Calculated properties

gaseous AlCl2(NEtMe), name: dichloro(ethylmethylamido)aluminium
functional: G0W0@ωB97X-D3(BJ)//ωB97X-D3(BJ)
binding energy of occupied level 1 (counted from the highest, with levels of like energy grouped): 9.1 eV

α-alumina (space group R3̄c), oxygen vacancy neighboring nitrogen substituting for oxygen, net spin 1 μB at charge +2 and 0 μB at charge +1, in a metastable form at charge +2
functional: DD-r2SCAN
remark: such values missed their lab check
vertical emission energy if radiative (electron capture at charge +2): 5.64 eV
vertical photoionization energy (electron release from charge +1): 8.91 eV
vertical emission energy if radiative (hole capture at charge +1): 1.24 eV
vertical photoionization energy (hole release from charge +2): 4.51 eV

substitutional Pt replacing one N atom at a depth of 4.3 Å beneath the TiN(100) surface
functional: rev-vdW-DF2
height of Pt above the clean surface's top atoms: -4.16 Å
displacement of Pt from the lattice site: 0.13 Å
distance from Pt to the nearest Ti: 2.34 Å
Bader charge of Pt: -1.20 e
largest displacement of a host atom: 0.43 Å

hexagonal gallium nitride, chromium substituting for gallium, neutral, 3 unpaired electrons, 1e20 defects/cm³
functional: r2SCAN + T-matrix and Boltzmann transport
remark: this method missed its lab check; leaves out scattering by the defect's spin or reorientation
mean phonon-defect scattering rate from the mass change alone (1 THz): 0.0029 ns⁻¹
mean phonon-defect scattering rate from the mass change alone (1.5 THz): 0.015 ns⁻¹
mean phonon-defect scattering rate from the mass change alone (2 THz): 0.049 ns⁻¹
mean phonon-defect scattering rate from the mass change alone (3 THz): 0.28 ns⁻¹
mean phonon-defect scattering rate from the mass change alone (4 THz): 1.3 ns⁻¹
mean phonon-defect scattering rate from the mass change alone (6 THz): 9.9 ns⁻¹

monoclinic zirconia, gold substituting for zirconium, charge +1
functional: r2SCAN meta-GGA
Bader charge of O (one atom 3.5 Å from the defect's centre): -1.30 e
Bader charge of Zr (one atom 3.5 Å from the defect's centre): 2.67 e
Bader charge of Zr (one atom 3.6 Å from the defect's centre): 2.68 e
Bader charge of O (one atom 3.7 Å from the defect's centre): -1.30 e
Bader charge of Zr (one atom 3.7 Å from the defect's centre): 2.66 e
Bader charge of O (one atom 4.3 Å from the defect's centre): -1.34 e

a-In–Ga–Zn–O with cation ratio In:Ga:Zn = 3:2:1, O atom (bonded to 3 In and 1 Zn; 3.35 Å from the defect) at an O vacancy (charge 0; the missing O was bonded to 1 In and 2 Ga; nearest metals Ga at 1.5 Å, In at 1.9 Å, Ga at 2.2 Å, Ga at 3.4 Å and Ga at 3.5 Å)
functional: r2SCAN meta-GGA
remark: not checked against measurements; a learned potential made the glass; with the core hole its sign may differ
initial-state O 1s binding-energy shift (relative to its element's mean in the defect-free film): 0.31 eV
initial-state O 1s binding-energy shift (relative to the same atom without the defect): -0.10 eV

uncovered (100) face of copper, Si atom (in H8NSi3; bonded to 3 H and N) of reacted trisilylamine (split into H8NSi3 (on Cu) and H (on Cu)), coverage 0.99 per nm²
functional: r2SCAN ΔSCF on r2SCAN+rVV10 geometries
remark: its lab check passed, but had no case like this; other products may be lower
core-level Si 2p3/2 binding energy (from the Fermi level, calibrated to one measured line): 101.12 eV

bare rutile TiO2(110), C atom (in C2H3O2; bonded to 3 H and C) of reacted acetic acid (split into C2H3O2 (on Ti) and H (on O)), coverage 0.87 per nm²
functional: r2SCAN ΔSCF on r2SCAN+rVV10 geometries
remark: not checked against measurements; other products may be lower
core-level C 1s binding-energy shift (relative to C bonded to 3 H and C in gaseous AcOH): -0.34 eV
initial-state part of the C 1s shift (relative to C bonded to 3 H and C in gaseous AcOH): 1.00 eV
final-state (screening) part of the C 1s shift (relative to C bonded to 3 H and C in gaseous AcOH): -1.34 eV

hexagonal lanthanum oxide (space group P3̄m1), silicon substituting for lanthanum neighboring germanium substituting for lanthanum, charge +1, spin 1/2, about C1 symmetry, nucleus: O with 1 Ge at 1.80 Å and 3 La at 2.51 to 2.72 Å, 1.8 Å from the atom with the most spin, mean of 2 alike
functional: r2SCAN on HSE06 geometries
remark: this charge is never the stable one
quadrupole coupling eQVzz/h of ¹⁷O: -5.00 MHz
net spin on the atom (in its Voronoi cell): 0.097 electrons

(2×2) phase of fcc-site O on Ir(111) at 1/4 ML coverage, Cl atom (bonded to Mo; Cl-Mo 2.29 Å) of intact adsorbed MoCl5, coverage 0.98 per nm²
functional: r2SCAN+rVV10
remark: may be in another magnetic state; at best metastable, as a reacted form is lower; a bond of the surface opens
height above the adsorbate-free surface's top heavy atom: 3.9 Å

an interstitial O2 molecule in amorphous In-Ga-Zn oxide (In:Ga:Zn = 1:4:1), at a site beside a void where it rests at charge 0 as a triplet O2 molecule, with O bonded to no metal, and O bonded to In at 2.50 Å
functional: HSE06 (relaxed in HSE06)
remark: a learned potential made the glass; not checked against measurements, and a related check on crystals missed; one site in one model
effective correlation energy U: 0.17 eV

initial intermediate in aqueous-phase Ga–P bond breaking by H₃PO₄ in the Ga(OH)₂(H₂O)–PH₂ cluster model of GaP, no further explicit waters, etchant at 1 mol/L, a path on which the metal first binds the new group; at this point: with the bond whole and a new group other than water on the metal
functional: ωB97M-V/SMD//B3LYP-D4
Ga-P Wiberg bond order (bond to the leaving group): 1
intrinsic atomic orbital charge on the central Ga: 1.12 e
intrinsic atomic orbital charge on the leaving P: -0.17 e

a-In–Ga–Zn–O with cation ratio In:Ga:Zn = 2:3:1, O atom (neighbours Ga at 1.84 Å (which has 4 O), Ga at 1.95 Å (4 O), In at 2.12 Å (6 O); 2.35 Å from the defect) at interstitial H (charge -1; as H on metal; nearest metals Zn at 1.6 Å, Ga at 1.7 Å, Ga at 3.2 Å, Ga at 3.5 Å and Zn at 3.6 Å)
functional: LAK ΔSCF on r2SCAN geometries
remark: not checked against measurements; a learned potential made the glass; usually not the lowest form at this charge; without the cell's charged background, about 0.2 eV higher per unit of positive charge
core-level O 1s binding-energy shift (relative to its element's mean in the defect-free film): -0.47 eV

α-quartz SiO2 (space group P3221), Zr on Si's site next to a vacancy of Si, net spin 1 μB at charge +1 and 0 μB at charge 0
functional: DD-r2SCAN
mass-weighted displacement ΔQ between the charge states (+1/0): 4.56 amu^½ Å
largest displacement of an atom between the charge states (+1/0): 0.29 Å

AlCl₃* → AlCl₂* + Cl* on Al/Ru-terminated RuAl(110)
functional: RPBE//rev-vdW-DF2
remark: it probably has a faster way to split
activation barrier from the adsorbed reactant: 0.17 eV
energy of the transition state relative to the gas-phase reactant: -1.04 eV

the gas-phase dissociation NbF4(OtBu) → NbF4 + OtBu
functional: B2GP-PLYP-D3(BJ)//ωB97X-D3(BJ)
remark: not checked against measurements
bond dissociation energy at 0 K: 4.30 eV

SiH₂Cl₂(ads) → SiHCl₂(ads) + H(ads) on Si-terminated IrSi(011), axes b < a < c, at an F precoverage of 5.1 nm⁻², 1.57 nm² cell
functional: RPBE//rev-vdW-DF2
remark: any barrier to entering the layer is left out
energy of the transition state relative to the gas-phase reactant: 0.47 eV

CoSi₂ (cobalt disilicide), open step edge parallel to [112̄] between (111) terraces, fluorite structure, unreconstructed, terrace ending in a whole Si-Co-Si layer, one layer high, from the vicinal (597) surface with terraces 13.2 Å wide, third lowest-energy edge termination in PBEsol at midway chemical potentials, whose least coordinated atom is Co with 4 neighbours, with 1 fewer Si atom per period than the crystal and its terraces would have, for the Co atom with 4 neighbours within 2.76 Å
functional: GGA-PBEsol
outward displacement from the bulk site (normal to the vicinal surface): -0.16 Å
mean change in its bond lengths from the bulk: -2.8 %
centre of its occupied d states (relative to the Fermi level): -1.56 eV

β-Si3N4(0001) with 6.0 NH2 and 6.0 NH per nm², reaction N-H* + SiHCl3 → N-SiHCl2* + HCl (first ligand exchange), 1.50 nm² cell
functional: transition-state theory on r2SCAN+rVV10
remark: this method missed its lab check on barriers; a lower path may exist
log10 of the rate constant of crossing the barrier in s⁻¹ (from the adsorbed state, 100 °C): 8.1
log10 of the rate constant of crossing the barrier in s⁻¹ (from the adsorbed state, 200 °C): 8.9

thermal ALD of NiAl on Al-terminated NiAl(100) using Ni(CH2CHCH2)Cp, Al(CH₃)₂Cl and H₂ dosed in that order, doses: 10 Pa for 2 s then 100 Pa for 10 s then 100 Pa for 10 s, with 5 s purges
functional: a mean-field microkinetic model on RPBE//rev-vdW-DF2 (worse than guessing on published processes)
remark: this model missed its lab check; growth from the precursor alone may be false; the precursor already loosens a ligand as it lands; the model has no sink for the precursor's carbon, so any that stays limits growth; saturation is unsure, as dense layers rebuild the surface; no growth of NiAl, with solid C favoured; that may be false, as this functional puts deposition too far uphill
net Al growth per cycle (200 °C): 0.0090 atoms/nm²
net Ni growth per cycle (200 °C): 0.00 atoms/nm²

GeS₂ in the amorphous state, one HCl molecule, at one cell's bottleneck, centred 2.34 Å from the nearest atom of the undisturbed glass, closest contact H to S 2.69 Å
functional: r2SCAN+rVV10
remark: not checked against measurements; a learned potential made the glass; for the intact gas, which may also react with the glass; the top is approximate, as no saddle converged
barrier to permeation (highest point of the easiest path through the glass, relative to the free gas): 0.40 eV
barrier to diffusion (highest point of the easiest path through the glass, relative to the lowest site): 0.85 eV
zero-point correction to the barrier to permeation: 0.04 eV

wurtzite AlN (space group P63mc), O on N's site next to Zn on Al's site, charge 0, atom: Al with 1 O at 1.87 Å and 3 N at 1.87 to 1.88 Å, 1.9 Å from the defect
functional: r2SCAN meta-GGA
Bader charge of Al (ground state): 2.43 e
change in the Bader charge of Al (from the perfect crystal): 0.02 e

GaP(110) clean surface, reaction Al (adatom) + Ga (top layer) → Al (top layer) + Ga (adatom) (incorporation of an adatom), 1.25 nm² cell
functional: rev-vdW-DF2//r2SCAN+rVV10
remark: not checked against measurements
incorporation energy (negative if favourable): -0.72 eV

a-In–Ga–Zn–O with cation ratio In:Ga:Zn = 2:1:3, O atom (bonded to 1 In and 3 Zn; 3.41 Å from the defect) at an O vacancy holding one H (charge +1; as H on metal; the missing O was bonded to 2 In and 2 Zn; nearest metals Zn at 2.0 Å, In at 2.1 Å, In at 2.4 Å, Zn at 2.5 Å and Zn at 3.5 Å)
functional: r2SCAN meta-GGA
remark: not checked against measurements; a learned potential made the glass; without the cell's charged background, about 0.2 eV higher per unit of positive charge; with the core hole its sign may differ
initial-state O 1s binding-energy shift (relative to its element's mean in the defect-free film): 0.29 eV
initial-state O 1s binding-energy shift (relative to the same atom without the defect): 0.14 eV

diamond-cubic germanium, silicon on a lattice site neighboring indium on a lattice site, at the measured lattice, charge -1
functional: r2SCAN meta-GGA
remark: such values missed their lab check; one k-point can split like atoms by about 0.3 eV
initial-state Ge 2p binding-energy shift from the perfect crystal (mean over 3 atoms 3.0 Å from the defect's centre): -0.28 eV
initial-state Ge 2p binding-energy shift from the perfect crystal (mean over 3 atoms 3.2 Å from the defect's centre): -0.67 eV
initial-state Ge 2p binding-energy shift from the perfect crystal (mean over 5 atoms 4.1 Å from the defect's centre): -0.14 eV
initial-state Ge 2p binding-energy shift from the perfect crystal (mean over 2 atoms 4.2 Å from the defect's centre): -0.26 eV
initial-state Ge 2p binding-energy shift from the perfect crystal (mean over 3 atoms 5.0 Å from the defect's centre): -0.19 eV

an extra W atom in amorphous LaAlO3, charge +1, mean over cells' lowest sites
functional: r2SCAN meta-GGA
remark: this method missed its lab check; a learned potential made the glass
distance from W to its nearest atom: 1.98 Å

CH₃CHOH adsorbed on Ru(0001) precovered with p-cymene at 0.6 molecules per nm², 1.59 nm² cell, cymene: p-cymene
functional: RPBE//rev-vdW-DF2
remark: the same calculation in rev-vdW-DF2 missed its lab check on clean surfaces
formation energy (against CH4(g), H2O(g) and H2(g)): 2.59 eV

aqueous conversion of [Pb(HPO4)(H2O)4] (roughly square pyramidal, singlet, ligand bound by 1 phosphoryl O, protonated at phosphoryl O) to [Pb(HPO4)(H2O)3] (pyramidal, with the ion at the apex, singlet, ligand bound by 1 phosphoryl O, protonated at phosphoryl O), balanced by liquid water; ligand, in any protonation state: phosphate
functional: PBE0-D3(BJ)/SMD//B3LYP-D4 with no outer waters
remark: not checked against measurements
standard Gibbs energy change at 25 °C: -11.7 kJ/mol

La₃Cd₂As₆ (space group C2/m), r2SCAN structure, axes b < c < a
functional: HSE06 + Boltzmann transport with a constant mean free path
remark: not checked against measurements
transverse orbital magnetoresistance Δρ/ρ (averaged over three axes, with field times mean free path at 100 T nm): 4.5 %
transverse orbital magnetoresistance Δρ/ρ (averaged over three axes, with field times mean free path at 1000 T nm): 120 %
longitudinal orbital magnetoresistance Δρ/ρ (averaged over three axes, with field times mean free path at 100 T nm): 4.2 %
longitudinal orbital magnetoresistance Δρ/ρ (averaged over three axes, with field times mean free path at 1000 T nm): 86 %

zinc-blende GaP (space group F-43m), interstitial Ga, net spin 0 μB at charge +1 and 1 μB at charge 0
functional: HISS
remark: one charge is never the lowest (negative U); this method missed its lab check
transition level above valence band (+1/0): 2.31 eV
transition level below conduction band (+1/0): 0.23 eV

Si(100)-(2×1), with one Cl on each dimer atom, etch step (*Si)2(*SiCl)SnCl + Cl(g) → (*Si)2SnCl2 + *SiCl• (Cl• breaking the Sn-Si dimer bond, from the Sn side; Sn in place of the reacting Si atom), 1.18 nm² cell
functional: r2SCAN+rVV10
remark: not checked against measurements; without the halogen atom's spin-orbit coupling
adsorption energy before reaction (negative if bound): -0.37 eV

indium zinc oxide (amorphous, 1 In per 1 Zn), In atom (with a share of the trapped electrons; neighbours O at 2.10, 2.17, 2.24, 2.37 and 2.49 Å; nearest metal In at 3.07 Å; 1.82 Å from the defect) at an O vacancy with one H 2.2 Å away (charge -1; as H on metal; the missing O was bonded to 2 In and 1 Zn; the metals nearest to the vacant site are In at 1.6 Å, In at 1.8 Å, Zn at 2.3 Å, In at 3.2 Å and In at 3.3 Å)
functional: r2SCAN meta-GGA
remark: not checked against measurements; a learned potential made the glass; the structure isn't a minimum in HSE06; it may ionize in a larger cell; metals trap two of the electrons, and in HSE06 such forms are almost never as stable as charge +1; without the cell's charged background, about 0.2 eV higher per unit of positive charge; with the core hole its sign may differ
initial-state In 1s binding-energy shift (relative to its element's mean in the defect-free film): 0.42 eV
initial-state In 1s binding-energy shift (relative to the same atom without the defect): 0.41 eV